{"compound": "Li2O3U", "space_group": "Cmmm, no. 65", "method": "r2SCAN+U shifted to the HSE06 gap", "static index of refraction (electronic only)": 1.94, "high-frequency dielectric constant": 3.77, "index of refraction at 589 nm": 2.01, "Δn (long-wavelength limit)": 0.210, "birefringence Δn at 589 nm": 0.260, "direct optical absorption onset E_onset at 1 μm⁻¹ [eV]": 2.96}
{"compound": "Al3La2Pd", "space_group": "P63/mmc, no. 194", "method": "r²SCAN", "average QTAIM charge of La [e]": 1.09, "average QTAIM charge of Pd [e]": -1.96, "average QTAIM charge of Al [e]": -0.07}